DFT results

formula & space group & case & method & remark & typical d$_{NN}$(Rh–Rh) [Å] & typical nearest-neighbor distance from Rh to Si [Å] & typical d$_{NN}$(Si–Si) [Å] \\
\hline
rhodium silicide & No. 62 & antisite disorder, long-range order parameter 0.76, where 1 is ordered and 0 random & PBEsol & the lattice partly rebuilt itself on relaxing; a cell changed shape, which a film might not allow & 2.78 & 2.35 & 2.61 \\